DFT results

RuIrNiAl (R3m)
functional: DFT-LDA
remark: doubtful: it includes the strain energy of another functional's geometry
E_f: -0.08 eV/atom

Al₄As₃Bi (P3m1)
functional: PBE+D3
E_f: -0.29 eV/atom

Ta₃NiSi₄ (Pm)
functional: GGA-PBE
E_f: -0.33 eV/atom

Ga₅P₄As (I4̄m2)
functional: PET-MAD-S 1.6 (machine-learned potential)
E_f: -0.50 eV/atom

CdCu₂ZnO₄ (Pmm2)
functional: MACE-MPA-0 (machine-learned potential)
E_f: -0.84 eV/atom

Ti2Cl3I3 (Pm)
functional: r2SCAN+rVV10
remark: doubtful: it includes the strain energy of another functional's geometry
E_f: -1.58 eV/atom

BaAuInAs₂ (P3m1)
functional: r2SCAN meta-GGA
remark: doubtful: it includes the strain energy of another functional's geometry
E_f: -0.71 eV/atom

Zr₂Ta₂TiSe₁₀ (P3m1)
functional: rev-vdW-DF2
E_f: -1.07 eV/atom

InAlAsSb (Pmm2)
functional: GGA-PBEsol
E_f: 0.05 eV/atom

NbZrTiO₆ (P3m1)
functional: GGA-PBE
E_f: -2.84 eV/atom

InGaSe2, sheet
functional: SevenNet-l3i5 (machine-learned potential)
E_f: -0.53 eV/atom

BaCdN2C2S2Cl2 (Pm)
functional: SevenNet-l3i5 (machine-learned potential)
E_f: -0.67 eV/atom

PtCu (Pm3̄m)
functional: MACE-MPA-0 (machine-learned potential)
E_f: -0.11 eV/atom

Li₄ZrCO₆ (C2)
functional: GGA-PBEsol
E_f: -2.23 eV/atom

ScPd₄AuZn₂ (R3̄m)
functional: DFT-LDA
remark: doubtful: it includes the strain energy of another functional's geometry
E_f: -0.60 eV/atom

Hf₃C₂ (P6₃/mmc)
functional: DFT-LDA
remark: doubtful: it includes the strain energy of another functional's geometry
E_f: -0.78 eV/atom

InSe (I4/mcm)
functional: GGA-PBEsol
E_f: -0.41 eV/atom
measured: InSe (phase not stated): formation enthalpy = -120 kJ/mol

BaTiS₃ (Amm2)
functional: MACE-MPA-0 (machine-learned potential)
E_f: -1.63 eV/atom

Mg₃Hf₂O₇ (Cmc2₁)
functional: revPBE
remark: doubtful: it includes the strain energy of another functional's geometry
E_f: -2.82 eV/atom

Cs₄SnPbCl₁₂ (P4/mmm)
functional: AM05
remark: doubtful: it includes the strain energy of another functional's geometry
E_f: -1.40 eV/atom

CoNiCuAl (P4mm)
functional: GGA-PBEsol
E_f: -0.13 eV/atom

SnGe₃Te₄ (Cm)
functional: TPSS
remark: doubtful: it includes the strain energy of another functional's geometry
E_f: -0.14 eV/atom

LuVAs₂Cl₂ (Pm)
functional: r2SCAN+rVV10
remark: doubtful: it includes the strain energy of another functional's geometry
E_f: -1.09 eV/atom

Ba₂BiTaO₆ (Pmm2)
functional: GGA-PBE
remark: doubtful: it includes the strain energy of another functional's geometry
E_f: -2.46 eV/atom